Computed values

crystal; system; method; remark; log10 of the thermal desorption rate constant k_des in s⁻¹ at 200 °C; log10 of the thermal desorption rate constant k_des in s⁻¹ at 300 °C; log10 of the thermal desorption rate constant k_des in s⁻¹ at 400 °C
SiF2_ads on molybdenum (321); -; detailed balance with unit sticking on RPBE//rev-vdW-DF2; the same calculation in rev-vdW-DF2 missed its lab check on binding energies; -7.7; -3.4; -0.5
SiH2Cl2* on Si-terminated Mo5Si3(110); -; detailed balance with unit sticking on RPBE//rev-vdW-DF2; the same calculation in rev-vdW-DF2 missed its lab check on binding energies; 12.0; 12.8; 13.3
WO2 adsorbed on the Si-terminated (112) surface of tetragonal WSi2; -; detailed balance with unit sticking on rev-vdW-DF2; "this method missed its lab check on binding energies; the surface itself rearranges"; -44.0; -33.2; -25.7
PtCl2 adsorbate on PtSi(011) with Si termination, indexed with axes b < a < c; -; detailed balance with unit sticking on r2SCAN+rVV10//rev-vdW-DF2; the same calculation in rev-vdW-DF2 missed its lab check on binding energies; -34.4; -25.6; -19.5
SiF3CH3* on Si-terminated CoSi2(111); -; detailed balance with unit sticking on rev-vdW-DF2; this method missed its lab check on binding energies; 13.0; 13.3; 13.5
CF2CO_ads on iridium (211); -; detailed balance with unit sticking on RPBE//rev-vdW-DF2; the same calculation in rev-vdW-DF2 missed its lab check on binding energies; -2.9; 0.9; 3.6
CH3F adsorbed on Al-terminated RuAl(100); -; detailed balance with unit sticking on rev-vdW-DF2; this method missed its lab check on binding energies; 12.0; 12.4; 12.6
MoO2I2(ads) on hex. MoSi2(10-11) (Si-term.); -; detailed balance with unit sticking on optB88-vdW//rev-vdW-DF2; the same calculation in rev-vdW-DF2 missed its lab check on binding energies; -19.0; -12.4; -7.9
adsorbed AlH2(acac) on the mixed Al/Rh-terminated RhAl(110) surface; acac: acetylacetonate; detailed balance with unit sticking on RPBE//rev-vdW-DF2; the same calculation in rev-vdW-DF2 missed its lab check on binding energies; -6.1; -1.9; 0.9
SiH3F* on Si-terminated Mo3Si(110); -; detailed balance with unit sticking on optB88-vdW//rev-vdW-DF2; the same calculation in rev-vdW-DF2 missed its lab check on binding energies; 2.3; 4.8; 6.6
CH3Cl adsorbed on Si-terminated C49-TiSi2(021) (axes a < c < b); -; detailed balance with unit sticking on optB88-vdW//rev-vdW-DF2; the same calculation in rev-vdW-DF2 missed its lab check on binding energies; 11.2; 11.6; 11.9
Al(CH3CH(CH3)O)Cl2 adsorbed on Al-terminated Al3Ti(110); -; detailed balance with unit sticking on r2SCAN+rVV10//rev-vdW-DF2; the same calculation in rev-vdW-DF2 missed its lab check on binding energies; -11.1; -6.0; -2.5
AlCl2I adsorbed on the Al/Sc-terminated Al3Sc(111) surface; -; detailed balance with unit sticking on RPBE//rev-vdW-DF2; "the same calculation in rev-vdW-DF2 missed its lab check on binding energies; some starts fell apart, so it may be short-lived"; 4.8; 6.8; 8.2
SiCl2(CH3)2_ads on nickel (111); -; detailed balance with unit sticking on r2SCAN+rVV10//rev-vdW-DF2; the same calculation in rev-vdW-DF2 missed its lab check on binding energies; 9.6; 10.7; 11.4
Al(EtCp)I2 adsorbed on Al/Co-terminated CoAl(110); -; detailed balance with unit sticking on rev-vdW-DF2; "this method missed its lab check on binding energies; a bond is so stretched that an adsorbate may be little more than its pieces; some starts fell apart, so it may be short-lived"; -24.2; -16.5; -11.2
C2H4* on the Si-terminated RhSi(011) surface (MnP structure type, axes b < a < c); -; detailed balance with unit sticking on rev-vdW-DF2; this method missed its lab check on binding energies; 6.6; 8.4; 9.7
surface-bound AlH2(MeNC(Me)NMe) on Rh(111); Me-amd: N,N'-dimethylacetamidinate; detailed balance with unit sticking on RPBE//rev-vdW-DF2; "the same calculation in rev-vdW-DF2 missed its lab check on binding energies; a bond is so stretched that an adsorbate may be little more than its pieces; some starts fell apart, so it may be short-lived"; -10.4; -5.7; -2.4
IrI3 adsorbed on Al/Ir-terminated IrAl(110); -; detailed balance with unit sticking on rev-vdW-DF2; "this method missed its lab check on binding energies; some starts fell apart, so it may be short-lived"; -43.1; -32.3; -24.8
HCl* on Si-terminated NiSi2(111); -; detailed balance with unit sticking on r2SCAN+rVV10//rev-vdW-DF2; the same calculation in rev-vdW-DF2 missed its lab check on binding energies; 12.0; 12.2; 12.4
CH4_ads on copper (111); -; detailed balance with unit sticking on rev-vdW-DF2; this method missed its lab check on binding energies; 11.5; 11.5; 11.5
Cu(dmap)2 adsorbed on Al-terminated θ-CuAl2(001); dmap: 1-dimethylamino-2-propoxide; detailed balance with unit sticking on RPBE//rev-vdW-DF2; the same calculation in rev-vdW-DF2 missed its lab check on binding energies; -8.6; -3.8; -0.5
NH3 adsorbed on Ru(10-15); -; detailed balance with unit sticking on rev-vdW-DF2; this method missed its lab check on binding energies; 1.7; 4.0; 5.6
Nb(N(CH3)2)5 adsorbed on the Si-terminated NbSi2(10-12) surface; -; detailed balance with unit sticking on rev-vdW-DF2; this method missed its lab check on binding energies; 8.7; 10.4; 11.5
SiH2Cl2 adsorbed on Si-terminated ZrSi2(021) (axes c < a < b); -; detailed balance with unit sticking on r2SCAN+rVV10//rev-vdW-DF2; the same calculation in rev-vdW-DF2 missed its lab check on binding energies; 11.8; 12.5; 13.0
Ti(CH3CH(CH3)O)4 adsorbed on N/Ti-terminated TiN(100); -; detailed balance with unit sticking on optB88-vdW//rev-vdW-DF2; the same calculation in rev-vdW-DF2 missed its lab check on binding energies; -22.9; -14.9; -9.3
NiF2(ads) on the mixed Ni–Si termination of NiSi(010) (unit cell edges b < a < c); -; detailed balance with unit sticking on RPBE//rev-vdW-DF2; "the same calculation in rev-vdW-DF2 missed its lab check on binding energies; some starts fell apart, so it may be short-lived"; -7.3; -3.1; -0.2
cyclo[CH(SiH3)CHCHCHCH] adsorbate on the Ru/Si-terminated (110) facet of RuSi (CsCl type); -; detailed balance with unit sticking on rev-vdW-DF2; this method missed its lab check on binding energies; -6.7; -2.1; 1.0
SiBrCl3* on Si-terminated TaSi2(10-12); -; detailed balance with unit sticking on optB88-vdW//rev-vdW-DF2; the same calculation in rev-vdW-DF2 missed its lab check on binding energies; 11.2; 12.1; 12.6
Co(iPr-amd)2 adsorbed on Co/Si-terminated CoSi(100); iPr-amd: N,N'-diisopropylacetamidinate; detailed balance with unit sticking on rev-vdW-DF2; "this method missed its lab check on binding energies; close to its periodic image, so may depend on the cell's size"; -22.7; -14.8; -9.3
Al(N(CH3)2)(C2H5)2 adsorbed on Al-terminated Al3Ta(110); -; detailed balance with unit sticking on rev-vdW-DF2; "this method missed its lab check on binding energies; some starts fell apart, so it may be short-lived"; -1.8; 2.0; 4.6